Calculated properties

[binary-encounter-Bethe (BEB) theory on Hartree-Fock orbitals with an ωB97M-V threshold] gaseous PdO(OH), name: hydroxooxopalladium (remark: not checked against measurements; its ionization threshold is unsure): total electron-impact ionization cross section at 12 eV = 0.179 Å², total electron-impact ionization cross section at 15 eV = 0.723 Å², total electron-impact ionization cross section at 20 eV = 2.14 Å²
[binary-encounter-Bethe (BEB) theory on G0W0 levels//ωB97X-D3(BJ)] gaseous CF3CHF, name: 1,2,2,2-tetrafluoroethyl radical (remark: not checked against measurements): total electron-impact ionization cross section at 12 eV = 0.0661 Å², total electron-impact ionization cross section at 15 eV = 0.209 Å², total electron-impact ionization cross section at 20 eV = 1.05 Å², total electron-impact ionization cross section at 30 eV = 3.46 Å², total electron-impact ionization cross section at 50 eV = 6.28 Å², total electron-impact ionization cross section at 70 eV = 7.51 Å²
[binary-encounter-Bethe (BEB) theory on G0W0 levels//ωB97X-D3(BJ)] gaseous SnF2Br, name: bromodifluorotin (remark: not checked against measurements): total electron-impact ionization cross section at 12 eV = 0.146 Å², total electron-impact ionization cross section at 15 eV = 1.12 Å², total electron-impact ionization cross section at 20 eV = 3.31 Å², total electron-impact ionization cross section at 30 eV = 6.35 Å², total electron-impact ionization cross section at 50 eV = 8.89 Å², total electron-impact ionization cross section at 70 eV = 9.54 Å²
[binary-encounter-Bethe (BEB) theory on G0W0 levels//ωB97X-D3(BJ)] gaseous POI, name: iodooxophosphorus (remark: not checked against measurements): total electron-impact ionization cross section at 12 eV = 0.766 Å², total electron-impact ionization cross section at 15 eV = 2.21 Å², total electron-impact ionization cross section at 20 eV = 4.57 Å², total electron-impact ionization cross section at 30 eV = 7.58 Å², total electron-impact ionization cross section at 50 eV = 9.66 Å², total electron-impact ionization cross section at 70 eV = 9.88 Å²
[binary-encounter-Bethe (BEB) theory on G0W0 levels//ωB97X-D3(BJ)] gaseous tBuF, name: tert-butyl fluoride (remark: not checked against measurements): total electron-impact ionization cross section at 12 eV = 0.00784 Å², total electron-impact ionization cross section at 15 eV = 0.697 Å², total electron-impact ionization cross section at 20 eV = 3.19 Å², total electron-impact ionization cross section at 30 eV = 7.28 Å², total electron-impact ionization cross section at 50 eV = 11.0 Å², total electron-impact ionization cross section at 70 eV = 12.0 Å²
[binary-encounter-Bethe (BEB) theory on G0W0 levels//ωB97X-D3(BJ)] gaseous GaHBr2, name: dibromohydridogallium (remark: not checked against measurements): total electron-impact ionization cross section at 12 eV = 0.464 Å², total electron-impact ionization cross section at 15 eV = 2.47 Å², total electron-impact ionization cross section at 20 eV = 5.49 Å², total electron-impact ionization cross section at 30 eV = 9.00 Å², total electron-impact ionization cross section at 50 eV = 11.4 Å², total electron-impact ionization cross section at 70 eV = 11.6 Å²
[binary-encounter-Bethe (BEB) theory on G0W0 levels//ωB97X-D3(BJ)] gaseous SnH3Me, name: trihydrido(methyl)tin (remark: not checked against measurements): total electron-impact ionization cross section at 12 eV = 0.249 Å², total electron-impact ionization cross section at 15 eV = 1.53 Å², total electron-impact ionization cross section at 20 eV = 3.86 Å², total electron-impact ionization cross section at 30 eV = 6.77 Å², total electron-impact ionization cross section at 50 eV = 8.56 Å², total electron-impact ionization cross section at 70 eV = 8.63 Å²
[binary-encounter-Bethe (BEB) theory on G0W0 levels//ωB97X-D3(BJ)] gaseous PtOCl2, name: dichlorooxoplatinum (remark: not checked against measurements; a ground state's spin is unsure): total electron-impact ionization cross section at 12 eV = 0.222 Å², total electron-impact ionization cross section at 15 eV = 1.76 Å², total electron-impact ionization cross section at 20 eV = 4.90 Å², total electron-impact ionization cross section at 30 eV = 9.21 Å², total electron-impact ionization cross section at 50 eV = 12.8 Å², total electron-impact ionization cross section at 70 eV = 13.6 Å²
[binary-encounter-Bethe (BEB) theory on G0W0 levels//ωB97X-D3(BJ)] gaseous WEtF5, name: ethylpentafluorotungsten (remark: not checked against measurements): total electron-impact ionization cross section at 12 eV = 0.0544 Å², total electron-impact ionization cross section at 15 eV = 0.483 Å², total electron-impact ionization cross section at 20 eV = 3.03 Å², total electron-impact ionization cross section at 30 eV = 7.98 Å², total electron-impact ionization cross section at 50 eV = 12.9 Å², total electron-impact ionization cross section at 70 eV = 14.8 Å²
[binary-encounter-Bethe (BEB) theory on G0W0 levels//ωB97X-D3(BJ)] gaseous SiH3(nBu), name: butylsilane (remark: not checked against measurements): total electron-impact ionization cross section at 12 eV = 0.131 Å², total electron-impact ionization cross section at 15 eV = 1.94 Å², total electron-impact ionization cross section at 20 eV = 5.86 Å², total electron-impact ionization cross section at 30 eV = 11.5 Å², total electron-impact ionization cross section at 50 eV = 15.6 Å², total electron-impact ionization cross section at 70 eV = 16.3 Å²
[binary-encounter-Bethe (BEB) theory on G0W0 levels//ωB97X-D3(BJ)] gaseous MoHF4, name: tetrafluorohydridomolybdenum (remark: not checked against measurements): total electron-impact ionization cross section at 12 eV = 0.0543 Å², total electron-impact ionization cross section at 15 eV = 0.224 Å², total electron-impact ionization cross section at 20 eV = 1.66 Å², total electron-impact ionization cross section at 30 eV = 4.53 Å², total electron-impact ionization cross section at 50 eV = 7.48 Å², total electron-impact ionization cross section at 70 eV = 8.77 Å²
[binary-encounter-Bethe (BEB) theory on G0W0 levels//ωB97X-D3(BJ)] gaseous VO(OH)3, name: trihydroxooxovanadium (remark: not checked against measurements): total electron-impact ionization cross section at 12 eV = 0.0210 Å², total electron-impact ionization cross section at 15 eV = 0.871 Å², total electron-impact ionization cross section at 20 eV = 3.03 Å², total electron-impact ionization cross section at 30 eV = 6.30 Å², total electron-impact ionization cross section at 50 eV = 9.54 Å², total electron-impact ionization cross section at 70 eV = 10.7 Å²